Simulation summary

10^17.9 cm⁻³ Ga-doped Ge–50 at.% Si grown at a temperature of 750 °C / r2SCAN / log10 of the holes per cm³ 17.81 / supersaturation -0.883 eV
lead chloride (PbCl2) [Fm-3m] / PET-MAD, harmonic, on a structure that the potential relaxed and DFT didn't / lowest optical phonon at Γ (negative if imaginary) by a learned potential 74 cm⁻¹ / highest phonon at Γ without the LO shift by a learned potential 178 cm⁻¹ / lowest phonon among the waves that double the cell (negative if imaginary) by a learned potential 28 cm⁻¹ / most imaginary phonon (negative, or 0 if there is none) by a learned potential 0 cm⁻¹ / top of the phonon spectrum by a learned potential 210 cm⁻¹ / mean phonon frequency by a learned potential 105 cm⁻¹
LuIr4B4 [P4_2/n] / r2SCAN meta-GGA / volume 11.8 Å³ per atom
WIr3 [Pm-3m] / GGA-PBE / formation energy -0.28 eV per atom
LiMg2TcH6 [R-3] / HSE06 hybrid DFT / theoretical band gap 3.55 eV
Na3AgS2 [Ibam], ion: Ag, by: vacancy / the learned potential PET-MAD (on structures that it relaxed and DFT didn't) / migration barrier for Ag by vacancies, by a learned potential 0.34 eV
KH3F4 [R-3c], (01-12)-oriented surface, another termination / r2SCAN+rVV10 (remark: may be polar) / surface energy 1.36 J/m²
cubic CsPbCl3 [Pm-3m] / r2SCAN+rVV10 / formation energy -1.81 eV per atom